Computed values

Q: What does DFT (LDA) give for Pb2SSe (Amm2) (remark: doubtful: it includes the strain energy of another functional's geometry)?
A: The ΔH_f is -0.56 eV atom⁻¹.

Q: What does DFT (r2SCAN) give for Cu2 Ge2 La1 (I4/mmm, No. 139)?
A: The ΔH_f is -0.61 eV atom⁻¹.